O vacancy with added 2 H near the interface of SiO2 on the polar faces of 4H-SiC, 3.1 Å deep in amorphous SiO$_{2}$ measured from interface 1, SiO$_{2}$ on the (0001) Si face of 4H-SiC by TASK (remark: one site in one model; shallow levels aren't counted; its depth differs with its charge) -> energetically favored charge state across the whole 4H-SiC bandgap 0.00 e